Calculated properties

a shorted capacitor of monoclinic (P21/c) Hf0.5Zr0.5O2 (001) between Ti-ended TiN(111) electrodes, 8 cation planes thick, ordered alloy, clamped to the polar phase's lattice, twofold axis a along the polar phase's long axis, rock-salt TiN strained to fit the film, abrupt single-domain model, at the narrower of its two interfaces | r²SCAN+rVV10 (remark: not checked against measurements; the film reconstructed here) | areal density of contacts between oxygen in the film and titanium in the electrode: 22.7 per nm² | shortest O(film)–Ti(electrode) distance: 2.03 Å | avg. contact length, film O to electrode Ti: 2.17 Å | areal density of contacts between hafnium in the film and titanium in the electrode: 11.4 per nm² | shortest Hf(film)–Ti(electrode) distance: 2.87 Å | avg. contact length, film Hf to electrode Ti: 3.14 Å